DFT results

Formula & Space group & Method & Result \\
\hline
Tl$_3$AcAs$_2$O$_6$ & #164 & DFT (r2SCAN) & mean Bader atomic volume of thallium 29.5 Å3; mean Bader atomic volume of actinium 20.7 Å3; mean Bader atomic volume of arsenic 19.8 Å3; mean Bader atomic volume of oxygen 15.3 Å3 \\
LaCu$_2$Sn$_2$ & #139 & DFT (r2SCAN) & mean Bader atomic volume of lanthanum 23.9 Å3; mean Bader atomic volume of copper 16.7 Å3; mean Bader atomic volume of tin 25.6 Å3 \\